With r2SCAN, we obtain for Sr2Hf3S8 [C2/m] a calculated smallest direct gap of 2.15 eV.